DFT results

Crystal	Symmetry	Case	Theory	Remark	Result
aqueous Sc(OH)F(H2O)-OSc(OH)2(H2O) + HF reaction (Sc–O cleavage, Sc2O3 cluster model)	-	explicit solvation by 3 further H2O, 1 mol dm⁻³ etchant, mechanism in which the metal first coordinates the new ligand	r2SCAN-D4/SMD//B3LYP-D4	this method missed its lab check; includes the metal's uptake of water; the metal may hold too few waters; forms with a further bridge, which can be much lower, were left out	ΔG_RC relative to isolated reactants (T = 25 °C) -93.7 kJ/mol; G(TS1) − G(separated reactants) for Sc–F formation at 25 °C -74.2 kJ/mol; intermediate free energy referenced to the free reactants (bond not yet broken, entering group other than water bonded to the metal, 25 °C) -130.1 kJ/mol; Gibbs free energy of TS2 (Sc–O bond cleavage) relative to the separated reactants at 25 °C -88.6 kJ/mol; Gibbs energy ΔG of the post-reactive complex relative to the reactants at infinite separation (25 °C) -101.9 kJ/mol
In-Ga-Zn oxide (amorphous, 5:1:3 metal atomic ratio)	-	O atom (bonded to 4 In; 3.54 Å from the defect) at an O vacancy holding one H (charge -1; as H on metal; the missing O was bonded to 2 In and 2 Zn; nearest metals In at 1.6 Å, In at 2.0 Å, Zn at 2.1 Å, Zn at 3.2 Å and Zn at 3.5 Å)	LAK on r2SCAN geometries	such values missed their lab check; a learned potential made the glass; metals trap two of the electrons, and in HSE06 such forms are almost never as stable as charge +1; the sign means little, as η is near 1	¹⁷O C_Q -2.38 MHz
one Hf adatom at the A step of Re(0001), the step with a square microfacet	-	-	r2SCAN+rVV10	-	shortest distance to an Re atom at the bottom of the step 2.61 Å; Bader net atomic charge at the bottom of the step 1.20 e; unsigned Hirshfeld atomic spin moment at the foot of the step 0.00 Bohr magnetons
beta-Si3N4	P6_3/m	H_i–Ge_Si, net magnetization 1 μB (q = 0), 0 μB (q = -1)	HSE06	it has rearranged away from the named sites; one charge is never the lowest (negative U); such barriers missed their lab check, and real ones can be far lower	classical thermal barrier for electron capture from the 1D configuration-coordinate model, starting charge state 0 1.04 eV; Marcus barrier for electron capture in charge state 0 1.23 eV; classical hole capture barrier at charge -1 from the configuration coordinate diagram 0.60 eV; Marcus barrier height for hole trapping at the defect with charge -1 0.35 eV
the reaction CH3CH2I* → CH2CH2I* + H* on Rh(111) precovered with 1.9 (MeCp) per nm²	-	1.57 nm² cell	harmonic transition-state theory on rev-vdW-DF2	this method missed its lab check on clean surfaces' barriers; any barrier to entering the layer is left out; only an estimate, as no saddle converged; may be too fast, as any rise to the separated fragments isn't counted; a reactant or product has no intact minimum; further bonds break past the saddle	log10 γ (reaction probability per gas-phase collision with the surface, no blocking by the layer, 300 °C) -1.0
hafnium zirconium oxide HfZrO4	Pc	V_O–W_Hf, polar orthorhombic phase, Hf and Zr in alternate (001) planes, charge -1, spin 1/2, on the O site with 1 Hf and 2 Zr at a mean 2.11 Å, about C1 symmetry, nucleus: O with 2 Zr at 2.02 to 2.19 Å and 1 Hf at 2.11 Å, 3.56 Å from the atom with the most spin	r2SCAN on HSE06 geometries	this charge is never the stable one; the ground state is unsure	¹⁷O quadrupole coupling constant 1.28 MHz; net spin within the atom's Voronoi cell 0.017 electrons
grain boundary diffusion of Mg along the Σ5 (210)[001] symmetric tilt grain boundary in fcc Ir	-	-	GGA-PBEsol	the same calculation in r2SCAN missed its lab check	sum of migration energy along [001] and any defect formation energy 3.20 eV; sum of migration energy along [1-20] and any defect formation energy 3.41 eV; activation energy difference relative to bulk diffusion, along the easiest direction -1.39 eV; E_a,gb(min) − E_a,bulk + ΔE_seg -1.98 eV
zircon-type HfSiO4	-	Ti_Hf–Si_Hf, charge +1, spin 1/2, about C1 symmetry, nucleus: O with 1 Si at 1.56 Å and 1 Hf at 2.01 Å, 2.63 Å from the atom with the most spin	r2SCAN on HSE06 geometries	-	¹⁷O quadrupole coupling constant -3.01 MHz; net spin within the atom's Voronoi cell 0.076 electrons
reaction Ir(CH2CHCH2)(CH2CHCH)* → Ir(CH2CHCH2)* + CH2CHCH* on Al/Ir-terminated IrAl(110) precovered with 5.9 AlCl per nm²	-	cell cross-section 1.02 nm^2	rev-vdW-DF2	this method puts whole depositions too far uphill; the layer rearranges into a higher form than its reference, and a lower one may exist; an adsorbed state may be short-lived	ΔE_r (each adsorbed species calculated separately) -2.16 eV
α-quartz SiO2	P3_221	S_O–P_Si, charge 0, spin 1/2, about C1 symmetry, nucleus: Si with 4 O at 1.61 to 1.63 Å, 3.09 Å from the atom with the most spin	HSE06	this charge is never the stable one	net spin within the atom's Voronoi cell 0.004 electrons; PAW-sphere s spin population of the atom 0.002 electrons; atomic p spin population ρ_p (PAW sphere) 0.002 electrons
titanium aluminum nitride TiAlN2	I4_1/amd	diffusion of interstitial P, in its equilibrium configuration P kicks out a host N atom and occupies its site	RPBE on rescaled r2SCAN geometries	not checked against measurements; the small cell strains the interstitial, raising its energy; the small cell strains the saddle, raising its energy	classical energy barrier to three-dimensional migration (no ZPE) 2.09 eV; energy barrier to diffusion in 3D with zero-point vibrational energy from r2SCAN 2.08 eV
the reaction cyclo[C(CH3)(SiH3)CHCHCHCH]* → cyclo[C(CH3)(SiH2)CHCHCHCH]* + H* on Si-terminated ZrSi2(021) (axes c < a < b)	-	-	r2SCAN+rVV10//rev-vdW-DF2	not checked against measurements	ΔE_r (each adsorbed species calculated separately) -1.04 eV
2×1-reconstructed Si(001), otherwise H-terminated	-	reaction SiH3Cl(g) → SiH2Cl* + H* (dissociative adsorption) at neighbouring atoms of two dimers in one row (bare Si and bare Si), periodic surface cell, 2.36 nm²	transition-state theory on HSE06-D3(BJ)//r2SCAN+rVV10	r2SCAN+rVV10 missed its lab check on barriers; a barrierless path may exist	log10 of the reaction rate per free site in s⁻¹ from the gas at 1 Torr and 1000 °C 4.4
the gas-phase protolysis GeCl2I2 + HI → GeClI3 + HCl	-	-	ωB97X-D3(BJ)	-	298 K reaction entropy at 1 bar -7.6 J/(mol K); change in zero-point energy on reaction 1.8 kJ/mol
the reaction cyclo[C(CH3)(SiCl3)CHCHCHCH]* → (MeCp)* + SiCl3* on Sc/Si-terminated ScSi(010) (axes c < a < b)	-	-	rev-vdW-DF2	this method missed its lab check; the path may rise further; the barrier may be far too high, as the path may not begin at the reactant's lowest pose; only an estimate, as no saddle converged	E_TS − E_IS, with the adsorbed reactant as initial state 0.26 eV; apparent activation energy relative to the gas-phase reactant -1.22 eV
amorphous ternary oxide containing indium and gallium in a mole ratio of 2 to 1	-	O atom (bonded to 3 In and 1 Ga; 3.41 Å from the defect) at an O vacancy (charge 0; the missing O was bonded to 3 In; nearest metals In at 1.7 Å, In at 2.0 Å, In at 2.2 Å, In at 3.2 Å and In at 3.3 Å)	LAK on r2SCAN geometries	such values missed their lab check; a learned potential made the glass	¹⁷O C_Q 2.05 MHz
Ni(CH3N(CH2)CH2CH2N(CH3)CH3)Cl2/NiAl(100) (Al-terminated)	-	-	optB88-vdW//rev-vdW-DF2	the same calculation in rev-vdW-DF2 missed its lab check	E_form (ref. Ni(s), CH4(g), NH3(g), HCl(g), H2(g)) -0.78 eV
corundum (Al2O3)	-	Y_Al–La_Al, q = -1, S = 1/2, approximately C1 symmetry	PBEsol on HSE06 geometries	-	total spin-up minus spin-down population of the Al atoms 0.14 electrons; total spin-up minus spin-down population of the La atoms 0.21 electrons; total spin-up minus spin-down population of the O atoms 0.40 electrons; total spin-up minus spin-down population of the Y atoms 0.25 electrons
titanium silicide TiSi2	Fddd	unsupported (010) film with a thickness of 1.24 nm, made, a < b < c, 18 atomic layers thick, both surfaces Si-terminated and cut 0.72 Å above the next Ti layer, ordered O adlayer of 4.9 atoms/nm² on the top surface	r²SCAN	not checked against measurements	energy of adsorption per oxygen atom from 1/2 O2, negative when bound, neglecting zero-point vibrations -4.13 eV
clean InP(110)	-	surface In atom (bonded to 3 P, and to N of the adsorbate; 0.3 Å below the adsorbate-free surface's top heavy atom) beside intact adsorbed SiMe2(NMe2)2, 0.68 nm⁻² coverage	HSE06 ΔSCF on r2SCAN+rVV10 geometries	its lab check passed, but had no case like this; its calibration, in a metal, may not carry over	In 3d5/2 core-level binding energy (CLBE, from the surface's pre-adsorption vacuum level, aligned to one measured peak) 449.24 eV
bare Pt(111)	-	band of the Mo-O stretch of O bonded to Mo (one mode per cell) at the reacting site after the step MoO2Cl2 → MoOCl2* + O*, 1.1 nm² cell	r2SCAN+rVV10	the product may have lower forms	mean bond distance of the stretching bonds 1.665 Å; longitudinal interatomic force constant (Cartesian IFC) of the bond 50.2 eV/Å²
Co(CO)3(NO)* dissociation to Co(CO)3* and NO* on the Si-terminated CoSi2(111) surface at a precoverage of 5.4 Co nm⁻²	-	cell cross-section 1.12 nm^2	rev-vdW-DF2	-	Co-N bond length in the transition state (breaking bond) 3.20 Å; imaginary frequency of the transition state (magnitude, rigid slab) 66 cm^-1; total net Bader charge of the adsorbed species in the TS geometry -0.72 e; E_ZPE(TS) − E_ZPE(IS) -0.01 eV
β-Ga2O3	C2/m	Ca on Ga's site next to interstitial H, charge +1, spin 1/2, on the Ga site with 6 O at a mean 2.00 Å, about C1 symmetry, nucleus: Ga with 6 O at 1.94 to 2.07 Å, 2.07 Å from the atom with the most spin	PBEsol on HSE06 geometries	-	⁶⁹Ga quadrupole coupling constant 11.1 MHz; net spin within the atom's Voronoi cell -0.004 electrons
P vacancy near the interface of HfO2 on InP(001) with In surface termination	-	2.0 Å into the InP from interface 2, the lower cation-terminated (001) face of InP against HfO2, at a site bonded to 4 In, Fermi level at the VBM of InP, against black P	HSE06	one site in one model; includes a wider rearrangement of the stack; not converged with the cell's size; not checked against measurements	defect formation energy in charge state -4 9.52 eV